Compound & Space group & System & Theory & Average outward movement of the atoms coordinating the defect site [Å] & Largest host-atom relaxation distance [Å] \\
\hline
trigonal In$_2$Ga$_3$AlN$_6$ (indium gallium aluminum nitride) & P3m1 & neutral N monovacancy (site 1 of 6), calculated in a cell of 36 atoms & PBE & -0.067 & 0.192 \\
cubic ScAg$_2$Al intermetallic & Fm$\bar{3}$m & neutral Ag monovacancy, calculated in a cell of 32 atoms & PBEsol & -0.094 & 0.211 \\
trigonal Mg$_2$PCl & P3m1 & neutral P monovacancy, calculated in a cell of 36 atoms & PBE & -0.059 & 0.366 \\
orthorhombic ordered Hf$_{0.75}$Zr$_{0.25}$O$_2$ & Amm2 & neutral Hf monovacancy (site 1 of 2), calculated in a cell of 24 atoms & PBEsol & 0.271 & 0.357 \\
monoclinic Mg$_4$ZnCdO$_6$ (magnesium zinc cadmium oxide) & Pm & neutral Mg monovacancy (site 2 of 4), calculated in a cell of 24 atoms & r²SCAN & 0.136 & 0.183 \\
alpha-Bi$_2$SeO$_5$ & Aem2 & neutral O monovacancy (site 1 of 6), calculated in a cell of 32 atoms & r2SCAN+D3(BJ) & -0.338 & 0.834 \\
rhombohedral ordered LiCl$_{0.5}$Br$_{0.5}$ & R$\bar{3}$m & neutral antisite Cl on the Br sublattice, calculated in a cell of 28 atoms & PBE & -0.107 & 0.108 \\
LiNbO3-type TiMnO$_3$ & - & neutral Ti monovacancy, calculated in a cell of 40 atoms & PBE & 0.330 & 0.398 \\